Computed values

1. rhombohedral Pt-Au-Cu compound Pt₂AuCu (space group R3̄m): HSE06 (remark: doubtful: it includes the strain energy of another functional's geometry) ΔE_f -0.1 eV per atom
2. AlB2-type ThSi₂, (112̄0) face, 12.3 Å slab: SevenNet-0 (machine-learned potential) E_surf 0.7 J/m²
3. monoclinic Sc₄Sb₂PS (space group P2/m), neutral missing scandium atom (next to 2 P, 1 S and 3 Sb), simulation box of 32 atoms: HISS density of electronic states g(E) within roughly 0.4 eV on either side of the Fermi level 0.194 states/eV per atom
4. TlCdInBr6 (space group P312), (11-20) surface, 14.0 Å film: r2SCAN+SOC electron affinity χ 4.2 eV
5. rhombohedral hafnium titanium aluminum carbide Hf₂Ti₃Al₂C₃ (space group R3̄m): vdW-DF2 density of electronic states g(E) within roughly 0.4 eV on either side of the Fermi level 0.350 states/eV per atom
6. tetragonal sodium cadmium titanium oxide Na₂CdTiO₄ (space group I4̄), lead-for-sodium substitution (site 2 of 2), 25% Pb doping: MS2 cell spin magnetic moment 0.946 μB, largest local magnetic moment (spin contribution) 0.177 μB
7. Hf6VAs2 (space group P-62m): r2SCAN density of electronic states g(E) within roughly 0.2 eV on either side of the Fermi level 0.691 states/eV per atom
8. Li6FeCl8 (space group Fm-3m), Br substituting for Cl (6-fold site), 12.5% Br: PBEsol+U+SOC (remark: doubtful: the run may have ended in a false, metastable or unconverged electronic or spin state) maximum absolute m_orb over all atomic sites 0.572 μB
9. orthorhombic Os-Ga compound OsGa₂ (space group Fddd), neutral missing osmium atom, simulation box of 36 atoms: MS-B86bl calculated energy separation between the highest filled and lowest empty states 0.000 eV
10. monoclinic Li₂HgHF₆ (space group C2/m), neutral missing lithium atom, simulation box of 30 atoms: HSE06 density of electronic states g(E) within roughly 0.4 eV on either side of the Fermi level 0.219 states/eV per atom
11. hexagonal Zr-Ir-Rh-Zn compound Zr₃IrRh₂Zn₃ (space group P6̄2m), (101̄0) face, 18.8 Å slab: HSE06 density of electronic states g(E) within roughly 0.2 eV on either side of the Fermi level 0.576 states/eV per atom
12. orthorhombic ordered Hf₀.₅Ti₀.₅Ag (space group Cmm2): PBEsol Debye temperature from elastic constants 302.7 K
13. RuIr (space group P-6m2), (11-20) surface, 5.4 Å film: SevenNet-0 (machine-learned potential) E_surf 2.5 J/m²
14. rhombohedral Pd-Ag compound Pd₄Ag (space group R3̄m), (101̄1) face, 9.5 Å slab: PBEsol E_vac − E_F 5.0 eV
15. rhombohedral Ge₆SiC (space group R3m), neutral missing germanium atom (site 1 of 6), simulation box of 32 atoms: SOGGA11 density of electronic states g(E) within roughly 0.4 eV on either side of the Fermi level 0.222 states/eV per atom
16. hexagonal La-Rh-Sn compound LaRh₆Sn₄ (space group P6̄m2), indium-for-tin substitution (9-fold site), sublattice concentration 1/12: PBEsol substitution energy E_sub 1.0 eV